First-principles data

| Formula | Space group | Method | Remark | Enthalpy of mixing ΔH_mix from the Fm-3m end members PbS and PbSe [meV atom⁻¹] |
|---|---|---|---|---|
| ordered PbSe0.75S0.25 | Pm-3m | LDA | doubtful: the cell and its end members may not have kept one structure | 8.785 |